Y3NiIn5, (10-10) film, about 13 Å thick (on the ordered crystal's own axes) by HSE → electronic density of states near the Fermi level (within about 0.2 eV) 0.381 states/eV per atom
monoclinic barium titanium oxide BaTiO3(001) (C2/m, monoclinic), 12.1 Å slab by HSE → specific surface energy 0.7 J m⁻²
intermetallic MgYTl, (10-10) thin film, ca. 13 Å thick, outermost thallium exchanged for gold by r²SCAN+rVV10 → electronic density of states near the Fermi level (within about 0.2 eV) 0.417 states/eV per atom
Pb8SeSTe6 (P-1) by GFN1-xTB (tight binding) → shear modulus (VRH average) 48.92 GPa, E_Hill 125.7 GPa, Γ-point frequency of the computational cell's topmost phonon branch 226.3 cm^-1, ΔH_mix relative to Pb4STe3 (C2/m) and Pb4SeTe3 (C2/m) 1.458 meV per atom, Hill-averaged Poisson ratio 0.285, v_L (polycrystal) 4.194 km s⁻¹
L10 AuCu, Ag-for-Au substitution (AgAu), 6.25% Ag doping by LDA → electronic density of states near the Fermi level (within about 0.4 eV) 0.266 states/eV per atom
tetragonal magnesium beryllium zinc oxide MgBeZn2O4 (I-42m, tetragonal), neutral Zn vacancy (VZn), simulation box of 40 atoms by rMS-RPBEl → total spin magnetic moment of the cell 2 μ_B, maximum atom-resolved spin moment 0.301 μ_B
monoclinic intermetallic Pt2Cu (C2/m, monoclinic), Zn-for-Cu substitution (ZnCu) (next to 2 Cu and 10 Pt), 8.33% Zn doping by GGA-PBEsol → electronic density of states near the Fermi level (within about 0.4 eV) 0.837 states/eV per atom
tetragonal scandium ruthenium phosphide ScRu2P2(100) (I4/mmm, tetragonal), 6.0 Å slab by optB86b-vdW (remark: doubtful: it includes the strain energy of another functional's geometry) → specific surface energy 2.2 J m⁻²
InGa3Al2As2Sb4 (P1) by r²SCAN → electron effective mass m* 0.05 mₑ
GeO2, (001) thin film, ca. 10 Å thick, outermost oxygen exchanged for tellurium by SCAN+rVV10 → EA 4.1 eV
rhombohedral Hf3S3Se2Te (R3, rhombohedral), 2D form, 2 monolayers by r²SCAN+D3(BJ) → VBM depth below vacuum 5.7 eV
YB2C (Pbam), (100) surface, 6.7 Å film by r²SCAN → specific surface energy 2.4 J m⁻²
A15 V3Ir (Pm-3n, cubic), Ni-for-Ir substitution (Ni_Ir), substitution level 1/8 by r²SCAN+rVV10 → substitution energy 1.7 eV
Au2AsPO8 (C2) by r²SCAN+D3(BJ) (remark: doubtful) → hole conductivity effective mass (directional harmonic mean) 2.683 mₑ
monoclinic scandium aluminum nitride Sc2AlN3 (P21/m, monoclinic) by PET-MAD-S 1.6 (machine-learned potential) (remark: without LO-TO splitting) → highest phonon wavenumber at q = 0 (without LO–TO splitting) 744 cm^-1
orthorhombic Ba3SrPBr5 (Imm2, orthorhombic) by GGA-PBEsol → formation enthalpy -2.1 eV/atom
orthorhombic potassium palladium selenide K2Pd3Se4(110) (Fmmm, orthorhombic), 10.9 Å slab by GGA-PBEsol → specific surface energy 0.8 J m⁻²
Cd4ZnS4Se (Imm2), (010) surface, 6.1 Å film by HSE → average nearest-neighbor distance 2.457 Å, film thickness t from the outermost nuclear positions 4.648 Å, minimum nearest-neighbour distance 2.320 Å
trigonal intermetallic Ag2Cu5Al5 (P3m1, trigonal), Ga-for-Al substitution (GaAl) (site 4 of 5), 20% Ga doping by r²SCAN → unit cell dimension a 2.782 Å, length of lattice vector c 25.52 Å, average nearest-neighbor distance at the 12-coordinate dopant site 2.749 Å, relative change in volume per atom 0.453 %
rhombohedral Cd4Zn3S5Te2 (R3m, rhombohedral), neutral Te on the Cd site (TeCd) (site 2 of 4), 42-atom host supercell, chemical potentials taken from the elemental phases by r²SCAN+D4 → E_form 3.2 eV
trigonal niobium tungsten molybdenum carbide Nb2W2MoC5 (P3m1, trigonal), neutral W vacancy (VW) (site 1 of 2), 40-atom host supercell, chemical potentials taken from the elemental phases by GGA-PBEsol → E_form 6.2 eV
cubic cesium indium chromium iodide Cs2InCrI6 (Fm-3m, cubic), neutral In vacancy (VIn), simulation box of 40 atoms by r²SCAN+rVV10 (remark: not the ground state; doubtful: the moment doesn't fit the electron count, so bands are partly filled on this k-mesh) → total spin magnetic moment of the cell 12.25 μ_B, maximum atom-resolved spin moment 3.309 μ_B
CoNiAuCuN (Pmmm) by RPA@PBEsol (remark: doubtful: it includes the strain energy of another functional's geometry) → ΔH_mix relative to Ni2AuCuN (P4/mmm) and Co2AuCuN (P4/mmm) -4.581 meV per atom
cubic cesium manganese bromide Cs2MnBr6(110) (Fm-3m, cubic), 11.2 Å slab by BLYP → calculated energy band gap 0.6 eV
scheelite-type LuPO4(001), 13.7 Å slab by HISS → calculated direct band gap 7.674 eV; vs expt.: bulk LuPO4 (I41/amd): band gap 8.27 eV (approximate value)
tetragonal scandium platinum arsenide Sc2Pt8As (P4/mmm, tetragonal), P-for-As substitution (PAs), substitution level 1/4 by r²SCAN → unit cell dimension a 3.980 Å, length of lattice vector c 11.07 Å, average nearest-neighbor distance at the 8-coordinate dopant site 2.471 Å, relative change in volume per atom -0.674 %
orthorhombic scandium sulfide Sc4S3 (Cmmm, orthorhombic), Te-for-S substitution (TeS) (site 1 of 2), substitution level 1/12 by r²SCAN+D3(BJ) → substitution energy 2.5 eV
zirconium tungsten silicide ZrWSi, (001) thin film, thickness ≈ 8 Å, indices referred to the ordered cell, Hf substituted for the outermost Zr by r²SCAN → electronic density of states near the Fermi level (within about 0.2 eV) 0.622 states/eV per atom
monoclinic potassium rubidium silver oxide K2RbAg3O6 (P2/m, monoclinic) by GGA-PBEsol → formation enthalpy -0.7 eV/atom
4M-YSeF, P-for-Se substitution (PSe) (site 4 of 4), substitution level 1/16 by PBE0 → total spin magnetic moment of the cell 1 μ_B, maximum atom-resolved spin moment 0.562 μ_B
V5Pd7 (C2/m), neutral Pd-on-V antisite (next to 8 Pd and 4 V), 36-atom cell by r²SCAN (remark: doubtful) → electronic density of states near the Fermi level (within about 0.4 eV) 0.829 states/eV per atom, spin polarization near E_F 10.28 %, total spin magnetic moment of the cell 7.434 μ_B, maximum atom-resolved spin moment 1.619 μ_B
cubic intermetallic Mg2ZrRh (F-43m, cubic), neutral Rh vacancy (VRh), 32-atom host supercell, chemical potentials taken from the elemental phases by LDA → E_form 3.1 eV